| crystal | case | theory | remark | result |
|---|---|---|---|---|
| hexagonal 2H-WSe2 (P63/mmc) with Se sites 1.56% occupied by Br (5.0×10²⁰ dopants/cm³) | layered crystal in bulk form, neutral dopant superlattice, r2SCAN+rVV10 cell parameters of the undoped host, SOC excluded | LAK on r2SCAN+rVV10 geometries | not checked against measurements; one dopant per cell can't show mixed charge states | number of free electrons per dopant 1 |
| a-InGaZnO (In:Ga:Zn = 2:3:1) | O atom (of a hydroxyl; neighbours Ga at 1.93 Å (which has 4 O), Ga at 2.17 Å (5 O); H at 0.971 Å; 0.97 Å from the defect) at interstitial H (charge +1; as a hydroxyl; nearest metals Ga at 2.4 Å, Ga at 2.7 Å, Ga at 2.7 Å, Ga at 3.4 Å and In at 3.5 Å) | r2SCAN meta-GGA | not checked against measurements; a learned potential made the glass; without the cell's charged background, about 0.2 eV higher per unit of positive charge; with the core hole its sign may differ | initial-state O 1s binding-energy shift (relative to its element's mean in the defect-free film) 1.43 eV; initial-state O 1s binding-energy shift (relative to the same atom without the defect) 1.44 eV |